Compound, Space group, System, Functional, Result
CaTa2O6, C2/m, at 300 K, r²SCAN, median velocity of phonons carrying heat along the best-conducting direction 2.3 km/s; median lifetime of heat-carrying phonons along the direction of highest thermal conductivity 8.5 ps
kermesite (Sb2OS2), P-1, at 300 K, r2SCAN+rVV10, median heat-carrier speed in the least thermally conductive direction 1.4 km/s; τ_median of heat carriers along the axis of smallest κ 20 ps
NiBr2, R-3m, at 300 K, r2SCAN+U+rVV10, median velocity of phonons carrying heat along the best-conducting direction 1.8 km/s; median lifetime of heat-carrying phonons along the direction of highest thermal conductivity 8.8 ps
IrSbSe4, C2/m, at 300 K, r2SCAN+rVV10, median heat-carrier speed in the least thermally conductive direction 0.76 km/s; τ_median of heat carriers along the axis of smallest κ 74 ps
Sr3Mo2N6, Imm2, at 300 K, r²SCAN, median velocity of phonons carrying heat along the best-conducting direction 2.7 km/s; median lifetime of heat-carrying phonons along the direction of highest thermal conductivity 7.2 ps
PrPS, Pnma, at 300 K, r²SCAN, median velocity of phonons carrying heat along the best-conducting direction 2.0 km/s; median lifetime of heat-carrying phonons along the direction of highest thermal conductivity 13 ps
CrSbS4, C2/m, at 600 K, r2SCAN+rVV10, median velocity of phonons carrying heat along the best-conducting direction 3.0 km/s; median lifetime of heat-carrying phonons along the direction of highest thermal conductivity 8.5 ps
Mn2PS6, P-31m, at 300 K, r2SCAN+rVV10, median heat-carrier speed in the least thermally conductive direction 1.7 km/s; τ_median of heat carriers along the axis of smallest κ 41 ps